Simulation summary

crystal  symmetry  method  density of states within about 0.2 eV of the Fermi level [states/eV per atom]  mean Fermi velocity [10⁵ m/s]  spin polarisation near the Fermi level [%]  largest spin moment on one atom [μB]
cubic AlVIr₂  Fm3̄m  vdW-DF-cx  1.247  1.782  64.81  1.292